First-principles data

1. Ge(001) surface with a 2×1 surface unit cell and H termination, reaction Si2H6(g) + H* → Si2H5* + H2(g) (exchange with a surface group; the molecule's Si atom gives one of its own H atoms to the leaving group, and takes the surface's) at a surface Sn atom next to Ge, 2.56 nm² cell: r2SCAN+rVV10 length of the newly formed Si-Sn bond in the product 2.58 Å, length of the newly formed Si-H bond in the product 1.49 Å